Computed values

r2SCAN's bands with HSE06's correction to the gap (without spin-orbit coupling) gives ScSnS3 (R-3) (temperature: 300, carriers: holes, doping: 19) a calculated band gap of the band structure used of 1.19 eV.
DFT-r2SCAN predicts that Cu2O (Pn-3m) (temperature: 300, carriers: electrons, doping: 19) has a calculated band gap of the band structure used of 0.77 eV.